{"compound": "amorphous WO3, OH coverage 4.1 nm⁻² (native WOx model)", "system": "reaction O-H* + Ru(dmpd)2 → O-Ru(dmpd)* + Hdmpd (Ru(dmpd)2 = bis(2,4-dimethylpentadienyl)ruthenium), 1.46 nm² supercell", "method": "rev-vdW-DF2//r²SCAN+rVV10", "remark": "not checked against measurements; one patch of a glass that a learned potential made", "E(adsorbed products) − E(separated reactants) [eV]": -1.16, "E(separated products) − E(separated reactants) [eV]": -0.14, "energy of desorption of the volatile product [eV]": 1.01}
{"compound": "SiO2 (amorphous, 4.1 surface OH per nm²)", "system": "C atom (in CH3; bonded to 3 H, and to O of the surface) of reacted CH2 (turned into CH3 (with H from the slab, on O)), adsorbed at an areal density of 0.69/nm²", "method": "r²SCAN ΔSCF on r²SCAN+rVV10 geometries", "remark": "its lab check passed, but had no case like this; one small patch, and a learned potential made the glass; the surface is metastable, as it has a lower form; other products may be lower", "EB(C 1s) (adsorbate-free surface E_vac = 0, calibrated to one experimental line) [eV]": 292.46}